{"formula": "amorphous In-Ga oxide (In:Ga = 1:2)", "case": "O atom (bonded to 3 In at 2.10 to 2.11 Å), defect-free, quenched sample 6", "xc": "LAK on r2SCAN geometries", "remark": "such values missed their lab check; a learned potential made the glass", "¹⁷O quadrupole coupling constant (C_Q) [MHz]": 2.69}
{"formula": "ZrHfO4", "sg": "Pc, #7", "case": "tungsten–hydrogen defect pair (W_{Hf}–H_{i}), μ_tot(q = +1) = 2 μB, μ_tot(q = 0) = 1 μB, q = +1 in a metastable atomic configuration", "xc": "r2SCAN meta-GGA", "remark": "this method missed its lab check", "trap level E_t − E_v (1+/0) [eV]": 2.75, "trap depth E_c − E_t (1+/0) [eV]": 1.71}